First-principles data

Formula  Case  Theory  Remark  Result
N substituting for O near the a-SiO2/a-InGaZnO4 interface  distance to interface 1 = 1.3 Å, in a-InGaZnO4, nearest neighbors 1 × Ga, 2 × In  TASK  one site in one model; the glass itself may hold the carrier; includes a wider rearrangement of the stack; a lower state of another sort isn't counted; not converged with the cell's size; an unsure charge correction; the same calculation in HSE06 missed its lab check  E(+5/0) − EV, with EV of amorphous InGaZnO4 0.91 eV
an Al vacancy with added H near the interface of amorphous Al2O3 on amorphous InGaZnO4  1.8 Å into the amorphous Al2O3 from interface 1  r²SCAN  one site in one model; the glass itself may hold the carrier; the passivant doesn't stay bonded at the defect; its depth differs with its charge; the same calculation in HSE06 missed its lab check  E(0/-2) − EV, with EV of amorphous InGaZnO4 0.40 eV